HSE06 on r2SCAN geometries run on amorphous InGaZnO4 generated with a cooling rate of 3 K/ps, Zn atom (neighbours O at 1.86, 1.91 and 2.00 Å; nearest metal Ga at 2.82 Å; 1.96 Å from the defect) at an O vacancy (charge +1; the missing O was bonded to 2 In, 1 Ga and 1 Zn; nearest metals Ga at 1.5 Å, Zn at 2.0 Å, In at 2.1 Å, In at 2.6 Å and Zn at 3.3 Å) (remark: not checked against measurements; a learned potential made the glass; the isotropic part lacks core polarization; this form is never the stable one in HSE06) finished: ⁶⁷Zn Fermi contact coupling constant = 101 MHz, smallest-magnitude principal value of the ⁶⁷Zn hyperfine tensor = 91.0 MHz, ⁶⁷Zn hyperfine principal value (intermediate in magnitude) = 94.0 MHz, largest-magnitude principal value of the ⁶⁷Zn hyperfine tensor = 118 MHz
r2SCAN run on amorphous Ga-Zn oxide (Ga:Zn = 1:1), Zn atom (neighbours O at 1.84, 1.91 and 2.05 Å; nearest metal Zn at 2.87 Å; 2.02 Å from the defect) at an O vacancy (charge +1; the missing O was bonded to 2 Ga and 2 Zn; nearest metals Ga at 1.7 Å, Zn at 2.0 Å, Ga at 2.5 Å, Zn at 2.7 Å and Zn at 2.9 Å) (remark: not checked against measurements; a learned potential made the glass; the isotropic part lacks core polarization; this form is never the stable one in HSE06) finished: ⁶⁷Zn Fermi contact coupling constant = 57.8 MHz, smallest-magnitude principal value of the ⁶⁷Zn hyperfine tensor = 49.9 MHz, ⁶⁷Zn hyperfine principal value (intermediate in magnitude) = 52.3 MHz, largest-magnitude principal value of the ⁶⁷Zn hyperfine tensor = 71.2 MHz
r2SCAN run on a-In–Ga–Zn–O with cation ratio In:Ga:Zn = 1:3:6, Zn atom (neighbours O at 2.00, 2.02 and 2.06 Å; nearest metal Zn at 2.72 Å; 2.1 Å from the defect) at an O vacancy (charge +1; the missing O was bonded to 1 Ga and 3 Zn; nearest metals Zn at 1.8 Å, Zn at 2.1 Å, Zn at 2.3 Å, Ga at 2.7 Å and Zn at 2.9 Å) (remark: not checked against measurements; a learned potential made the glass; the isotropic part lacks core polarization; this form is never the stable one in HSE06) finished: ⁶⁷Zn Fermi contact coupling constant = 309 MHz, smallest-magnitude principal value of the ⁶⁷Zn hyperfine tensor = 298 MHz, ⁶⁷Zn hyperfine principal value (intermediate in magnitude) = 300 MHz, largest-magnitude principal value of the ⁶⁷Zn hyperfine tensor = 330 MHz
LAK on r2SCAN geometries run on a-In–Ga–Zn–O with cation ratio In:Ga:Zn = 1:1:2, Zn atom (neighbours O at 1.97, 2.01, 2.01 and 2.05 Å; H at 1.76 Å; nearest metal Zn at 2.97 Å; 1.76 Å from the defect) at interstitial H (charge 0; as H on metal; nearest metals Zn at 1.8 Å, Zn at 2.4 Å, Zn at 2.4 Å, Zn at 2.7 Å and Zn at 3.1 Å) (remark: a learned potential made the glass; the isotropic part lacks core polarization; this form is never the stable one in HSE06) finished: ⁶⁷Zn Fermi contact coupling constant = -61.8 MHz, smallest-magnitude principal value of the ⁶⁷Zn hyperfine tensor = -42.6 MHz, ⁶⁷Zn hyperfine principal value (intermediate in magnitude) = -65.0 MHz, largest-magnitude principal value of the ⁶⁷Zn hyperfine tensor = -77.9 MHz
LAK on r2SCAN geometries run on amorphous In-Ga-Zn oxide (In:Ga:Zn = 1:3:2), Zn atom (neighbours O at 1.89, 1.92 and 2.09 Å; nearest metal Ga at 2.92 Å; 2.3 Å from the defect) at an O vacancy (charge +1; the missing O was bonded to 2 In and 2 Zn; nearest metals In at 1.9 Å, In at 2.3 Å, Zn at 2.3 Å, Zn at 2.4 Å and Zn at 3.4 Å) (remark: not checked against measurements; a learned potential made the glass; the isotropic part lacks core polarization; this form is never the stable one in HSE06) finished: ⁶⁷Zn Fermi contact coupling constant = 62.8 MHz, smallest-magnitude principal value of the ⁶⁷Zn hyperfine tensor = 58.0 MHz, ⁶⁷Zn hyperfine principal value (intermediate in magnitude) = 60.5 MHz, largest-magnitude principal value of the ⁶⁷Zn hyperfine tensor = 70.1 MHz
LAK on r2SCAN geometries run on amorphous In-Zn-O with In:Zn = 1:5, Zn atom (neighbours O at 1.95, 1.95, 1.97 and 2.00 Å; nearest metal Zn at 2.77 Å; 2.76 Å from the defect) at interstitial H (charge 0; as H on metal; nearest metals Zn at 1.7 Å, Zn at 1.7 Å, Zn at 2.6 Å, Zn at 2.8 Å and Zn at 2.9 Å) (remark: a learned potential made the glass; the isotropic part lacks core polarization; this form is never the stable one in HSE06) finished: ⁶⁷Zn Fermi contact coupling constant = -6.9 MHz, smallest-magnitude principal value of the ⁶⁷Zn hyperfine tensor = -6.6 MHz, ⁶⁷Zn hyperfine principal value (intermediate in magnitude) = -7.0 MHz, largest-magnitude principal value of the ⁶⁷Zn hyperfine tensor = -7.3 MHz
LAK on r2SCAN geometries run on amorphous Ga-Zn-O with Ga:Zn = 1:2, Zn atom (neighbours O at 1.90, 1.91, 2.04 and 2.06 Å; nearest metal Zn at 2.65 Å; 3.97 Å from the defect) at an O vacancy holding one H (charge 0; as H on metal; the missing O was bonded to 2 Ga and 2 Zn; nearest metals Ga at 1.8 Å, Zn at 2.6 Å, Zn at 2.8 Å, Zn at 3.3 Å and Ga at 3.4 Å) (remark: not checked against measurements; a learned potential made the glass; the isotropic part lacks core polarization; this form is never the stable one in HSE06) finished: ⁶⁷Zn Fermi contact coupling constant = 5.7 MHz, smallest-magnitude principal value of the ⁶⁷Zn hyperfine tensor = 5.0 MHz, ⁶⁷Zn hyperfine principal value (intermediate in magnitude) = 5.1 MHz, largest-magnitude principal value of the ⁶⁷Zn hyperfine tensor = 6.9 MHz
LAK on r2SCAN geometries run on amorphous In-Ga-Zn oxide (In:Ga:Zn = 5:1:3), Zn atom (neighbours O at 2.02, 2.03, 2.10, 2.16 and 2.42 Å; H at 1.74 Å; nearest metal Zn at 2.98 Å; 1.74 Å from the defect) at interstitial H (charge 0; as H on metal; nearest metals Zn at 1.7 Å, In at 2.7 Å, In at 2.9 Å, Zn at 2.9 Å and In at 3.5 Å) (remark: a learned potential made the glass; the structure isn't a minimum in HSE06; the isotropic part lacks core polarization; this form is never the stable one in HSE06) finished: ⁶⁷Zn Fermi contact coupling constant = -13.2 MHz, smallest-magnitude principal value of the ⁶⁷Zn hyperfine tensor = 7.0 MHz, ⁶⁷Zn hyperfine principal value (intermediate in magnitude) = -16.0 MHz, largest-magnitude principal value of the ⁶⁷Zn hyperfine tensor = -30.8 MHz
r2SCAN run on amorphous In-Ga-Zn oxide (In:Ga:Zn = 3:1:2), Zn atom (neighbours O at 1.92, 1.97, 2.00 and 2.05 Å; H at 1.73 Å; nearest metal In at 2.93 Å; 1.73 Å from the defect) at interstitial H (charge 0; as H on metal; nearest metals Zn at 1.7 Å, In at 1.9 Å, In at 2.8 Å, Zn at 2.9 Å and Zn at 3.0 Å) (remark: a learned potential made the glass; the structure isn't a minimum in HSE06; the isotropic part lacks core polarization; this form is never the stable one in HSE06) finished: ⁶⁷Zn Fermi contact coupling constant = -52.9 MHz, smallest-magnitude principal value of the ⁶⁷Zn hyperfine tensor = -36.1 MHz, ⁶⁷Zn hyperfine principal value (intermediate in magnitude) = -55.0 MHz, largest-magnitude principal value of the ⁶⁷Zn hyperfine tensor = -67.6 MHz
r2SCAN run on amorphous Ga-Zn oxide (Ga:Zn = 1:5), Zn atom (neighbours O at 1.90, 2.01, 2.02 and 2.13 Å; nearest metal Zn at 2.85 Å; 3.02 Å from the defect) at an O vacancy (charge +1; the missing O was bonded to 2 Ga and 1 Zn; nearest metals Ga at 1.6 Å, Zn at 2.0 Å, Ga at 2.9 Å, Zn at 3.0 Å and Ga at 3.4 Å) (remark: not checked against measurements; a learned potential made the glass; the isotropic part lacks core polarization; this form is never the stable one in HSE06) finished: ⁶⁷Zn Fermi contact coupling constant = -8.7 MHz, smallest-magnitude principal value of the ⁶⁷Zn hyperfine tensor = -7.7 MHz, ⁶⁷Zn hyperfine principal value (intermediate in magnitude) = -9.0 MHz, largest-magnitude principal value of the ⁶⁷Zn hyperfine tensor = -9.4 MHz
LAK on r2SCAN geometries run on a-In–Ga–Zn–O with cation ratio In:Ga:Zn = 1:2:1, Zn atom (neighbours O at 1.91, 1.92 and 2.09 Å; nearest metal Zn at 2.92 Å; 1.76 Å from the defect) at an O vacancy (charge +1; the missing O was bonded to 1 Ga and 3 Zn; nearest metals Zn at 1.8 Å, Zn at 1.8 Å, Zn at 2.1 Å, Ga at 2.7 Å and In at 3.5 Å) (remark: not checked against measurements; a learned potential made the glass; it may ionize in a larger cell; the isotropic part lacks core polarization; this form is never the stable one in HSE06) finished: ⁶⁷Zn Fermi contact coupling constant = 202 MHz, smallest-magnitude principal value of the ⁶⁷Zn hyperfine tensor = 192 MHz, ⁶⁷Zn hyperfine principal value (intermediate in magnitude) = 194 MHz, largest-magnitude principal value of the ⁶⁷Zn hyperfine tensor = 219 MHz
r2SCAN run on a-In–Ga–Zn–O with cation ratio In:Ga:Zn = 2:1:3, Zn atom (neighbours O at 1.93, 1.94, 2.11 and 2.17 Å; H at 2.05 Å; nearest metal Zn at 2.87 Å; 2.05 Å from the defect) at interstitial H (charge 0; as H on metal; nearest metals Zn at 1.7 Å, Zn at 1.8 Å, Zn at 2.1 Å, Zn at 3.5 Å and Ga at 3.5 Å) (remark: a learned potential made the glass; the structure isn't a minimum in HSE06; the isotropic part lacks core polarization; this form is never the stable one in HSE06) finished: ⁶⁷Zn Fermi contact coupling constant = -11.5 MHz, smallest-magnitude principal value of the ⁶⁷Zn hyperfine tensor = -6.3 MHz, ⁶⁷Zn hyperfine principal value (intermediate in magnitude) = -13.4 MHz, largest-magnitude principal value of the ⁶⁷Zn hyperfine tensor = -14.7 MHz